Calculated properties

## alpha-cristobalite SiO2 (101) surface carrying 4.9 × 10¹⁴ single silanols/cm², band of the C-H stretch of CH bonded to two C and Ru (5 modes per cell) at the reacting site before the step O-Ru(C5H5)* + H2O → O-Ru(OH)* + CpH (earlier: RuCp2 binds at O-H and loses Cp as CpH), cell area 1.6 nm²
r2SCAN+rVV10 results
remark: such values missed their lab check in r2SCAN+rVV10
harmonic wavenumber of the band's lowest mode: 3195 cm-1
harmonic wavenumber of the band's highest mode: 3223 cm-1